Simulation summary

| crystal | case | theory | remark | result |
|---|---|---|---|---|
| oxidative attack of Br2 on the Al–P bond of the AlCl2(H2O)–PH2 cluster model of AlP in water | 3 further explicit waters, etchant at 1 mol/L, multistep oxidation | r2SCAN-D4/SMD//B3LYP-D4 | this method missed its lab check; the change with temperature is unreliable; rough, as its top isn't a saddle; the metal has fewer neighbors than in many solids, so may react far more easily than its film; the metal may hold too few waters; ωB97M-V's barriers on metals are below measured ones | lg(k/s⁻¹) per bond from Eyring theory at 80 °C and c(etchant) = 1 mol/L 11.5 |
| aqueous conversion of [TaO(C2H3O2)2(OH)2(H2O)]⁻ (distorted octahedral, singlet, ligand bound by 2 carboxyl O) to [Ta(C2H3O2)2(OH)4]⁻ (octahedral, singlet, ligand bound by 2 carboxyl O) | balanced by liquid water; ligand, in any protonation state: acetate | ωB97M-V/SMD//B3LYP-D4 with no outer waters | not checked against measurements | Gibbs energy change under standard-state conditions at 25 °C -2.3 kJ/mol |
| (V_O + N) near the interface of β-Ga$_{2}$O$_{3}$($\bar{2}$01) with overlying amorphous Al$_{2}$O$_{3}$ | 1.1 angstroms inside the Al$_{2}$O$_{3}$ (amorphous) from interface 1 | HISS | one site in one model; a lower structure may be missing; not checked against measurements | N binding energy at fixed charge state q = +2 (free-atom reference, positive = bound) 3.35 eV; binding energy (positive if bound) relative to a free N atom (Fermi level at the VBM of β-Ga2O3) 4.47 eV; binding energy (positive if bound) relative to a free N atom (Fermi level at mid-gap of β-Ga2O3) 3.41 eV |
| reaction CH3* → CH2* + H* on Al-terminated γ-TiAl(110) precovered with 10.2 CH3 per nm² | supercell area of 1.37 nm² | optB88-vdW//rev-vdW-DF2 | the same calculation in rev-vdW-DF2 missed its lab check on clean surfaces' barriers; the layer has a lower arrangement that the search missed; the surface itself rearranges; counts from the reactant's rearranged layer; the top may be too high, as its layer is in a higher form than the reactant's; may include a further rebuilding of the surface | change in transition-state energy from the clean surface, with both energies relative to the gas 0.12 eV |